Au2CdZr in Fm-3m by r2SCAN => cell volume per atom 19.0 A^3/atom
titanium dibromide in P63/mmc by optB86b-vdW => cell volume per atom 22.6 A^3/atom